Calculated properties

Within r2SCAN+rVV10, TlBiGe2Se6 (P1) (remark: without LO-TO splitting) is found to have a highest-frequency Γ mode without LO–TO splitting of 298 cm-1.
PdBr2F (Immm) was studied in r2SCAN+rVV10, where its LSPR quality factor −ε′/ε″ (λ = 1550 nm) equals 0.00, its reflectance (1550 nm) equals 22 % and its reflectivity difference ΔR between polarisations at λ = 1550 nm equals 17 points.
Within r2SCAN, SrZrN2 (R-3m) is found to have a magnetization M of 0.00 μB/atom.
Within r2SCAN, MgTcB4 (Cmmm) is found to have a calculated electronic band gap of 0.00 eV.